* NiPt3Co4 (010) surface (Immm), t_film = 5.6 Å: HISS (remark: doubtful: it includes the strain energy of another functional's geometry) surface energy 1.71 J/m²
* CrAsO4 (Pnma), Pb substituting for Cr, 1/8 substitution: r²SCAN+rVV10 net spin moment of the cell 20 μB, largest spin moment on one atom 2.568 μB
* SnBaF6 (001) surface (Fm-3m), t_film = 13.6 Å: LAK electron affinity 3.11 eV
* Ta3Si2 (P4/mbm), neutral Si vacancy, 30-atom cell, Si-rich: AM05 (remark: doubtful: it includes the strain energy of another functional's geometry) formation energy 2.27 eV
* Ca4Au2Ge (R-3m), Na substituting for Ca (5-fold site), 6.25% Na: DFT-PBEsol density of states within about 0.4 eV of the Fermi level 0.369 states/eV per atom
* Zn6Te5S (P31m): OFR2 (remark: doubtful: it includes the strain energy of another functional's geometry) formation energy -0.53 eV per atom
* Ba3SeO6 (R-3), Cs substituting for Ba (6-fold site), 1 in 9: WC (remark: doubtful: it includes the strain energy of another functional's geometry) substitution energy 4.47 eV
* Cd3S2Te (11-20) surface (P3m1), t_film = 4.3 Å: DFT (r2SCAN) calculated band gap 2.48 eV